Computed values

| crystal | space group | theory | result |
|---|---|---|---|
| CaBe<sub>2</sub>Ge<sub>2</sub> | P4/nmm | r2SCAN, from the optical spectrum | free-carrier plasma energy 5.35 eV |
| sodium orthotantalate | C2/m | r2SCAN meta-GGA | total (electronic + ionic) dielectric constant 7 |